Compound; Space group; Case; Method; Remark; Result
Fe3PtN; Pm-3m; C substituting for N, 25% C; OFR2; -; "electronic density of states near the Fermi level (within about 0.4 eV) 0.823 states/eV per atom; spin polarization around the Fermi energy -58.30 %; net spin magnetisation per cell 32.85 Bohr magnetons; max. atomic spin moment m_s 2.602 Bohr magnetons"
AgSn2InTe4; P2/m; neutral Ag self-interstitial, 32-atom supercell; DFT-r2SCAN; -; electronic density of states near the Fermi level (within about 0.4 eV) 0.346 states/eV per atom
TiW2NbSe8; P-6m2; In substitutional on W, 25% In doping; optPBE-vdW; -; electronic density of states near the Fermi level (within about 0.4 eV) 0.435 states/eV per atom
Ga5Al7; C2/m; neutral Ga antisite on the Al site (next to 7 Al and 5 Ga), 36-atom supercell; r²SCAN+D4; -; electronic density of states near the Fermi level (within about 0.4 eV) 0.396 states/eV per atom
Co7Ni2; P-31m; neutral Ni vacancy, 27-atom cell; vdW-DF-cx; -; "electronic density of states near the Fermi level (within about 0.4 eV) 1.174 states/eV per atom; spin polarization around the Fermi energy -65.49 %; net spin magnetisation per cell 38.01 Bohr magnetons; max. atomic spin moment m_s 1.770 Bohr magnetons"
Co3Sn7; Im-3m; -; HSE12; -; electronic density of states near the Fermi level (within about 0.4 eV) 0.253 states/eV per atom
Ca2Co4Ga5Ge; Cm; middle dopant pair; DFT-HSE06; -; electronic density of states near the Fermi level (within about 0.4 eV) 0.375 states/eV per atom
Pt13Ag3; Amm2; Au substitutional on Ag (next to 1 Ag and 11 Pt), on 1 of 6 sublattice sites; AM05; -; electronic density of states near the Fermi level (within about 0.4 eV) 1.272 states/eV per atom
Ni9Ge2As; P4/mmm; neutral Ge antisite on the Ni site (site 4 of 4), 48-atom supercell; DFT-HSE06; -; electronic density of states near the Fermi level (within about 0.4 eV) 0.407 states/eV per atom
AgCu6; I4/mmm; In substitutional on Ag, on 1 of 5 sublattice sites; DFT (LDA); -; electronic density of states near the Fermi level (within about 0.4 eV) 0.287 states/eV per atom
Zr3PtNi2Zn3; P31m; neutral Ni vacancy, 27-atom supercell; DFT-PBEsol; -; electronic density of states near the Fermi level (within about 0.4 eV) 0.739 states/eV per atom
AgCu2; Cm; Co substitutional on Cu (site 3 of 6), on 1 of 24 sublattice sites; DFT-r2SCAN; -; "electronic density of states near the Fermi level (within about 0.4 eV) 0.297 states/eV per atom; spin polarization around the Fermi energy -4.05 %; net spin magnetisation per cell 1.978 Bohr magnetons; max. atomic spin moment m_s 1.959 Bohr magnetons"
YCo2Ga2; Cmme; Zr substitutional on Y, on 1 of 6 sublattice sites; vdW-DF-cx; -; electronic density of states near the Fermi level (within about 0.4 eV) 0.758 states/eV per atom
BaGa4Al3; P4/mmm; Zn substitutional on Al (8-fold site), 16.7% Zn doping; PBEsol+D3(BJ); doubtful: the k-mesh, or the interpolation on it, may be too coarse; electronic density of states near the Fermi level (within about 0.4 eV) 0.243 states/eV per atom
LaScIn; P4/nmm; Sn substitutional on In, on 1 of 8 sublattice sites; SOGGA; -; electronic density of states near the Fermi level (within about 0.4 eV) 1.378 states/eV per atom
TiRu3P2; Pmc21; neutral Ru antisite on the P site (next to 8 Ru and 1 Ti), 24-atom supercell; DFT-HSE06; -; electronic density of states near the Fermi level (within about 0.4 eV) 0.286 states/eV per atom
CaInGe; P63/mmc; -; HISS; -; "electronic density of states near the Fermi level (within about 0.4 eV) 0.138 states/eV per atom; shear modulus (VRH average) 28.83 GPa; VRH Young's modulus 71.81 GPa; C11 101.3 GPa; C12 46.59 GPa; C13 27.51 GPa"
Ti3Mo2C5; C2/m; -; DFT (LDA); -; electronic density of states near the Fermi level (within about 0.4 eV) 0.386 states/eV per atom
Sc6Sn2Si; P31m; Nb substitutional on Sc (12-fold site), on 1 of 18 sublattice sites; SOGGA; -; electronic density of states near the Fermi level (within about 0.4 eV) 1.260 states/eV per atom
Sc2Si3; Fdd2; Lu substitutional on Sc, on 1 of 12 sublattice sites; DFT-PBEsol; -; electronic density of states near the Fermi level (within about 0.4 eV) 0.383 states/eV per atom
Ca2Cu3Ga; P63/mmc; -; DFT-r2SCAN; -; electronic density of states near the Fermi level (within about 0.4 eV) 0.425 states/eV per atom
MoAl5; R-3c; Zn substitutional on Mo, on 1 of 8 sublattice sites; DFT-PBEsol; -; electronic density of states near the Fermi level (within about 0.4 eV) 0.325 states/eV per atom
Ti2GaSi2; C2/m; -; DFT-PBEsol; -; electronic density of states near the Fermi level (within about 0.4 eV) 0.529 states/eV per atom
D03 Fe3Ga; Fm-3m; -; r²SCAN-L; doubtful: the average over energy may be far from the value at the Fermi level itself, and can even change the other way; electronic density of states near the Fermi level (within about 0.4 eV) 0.881 states/eV per atom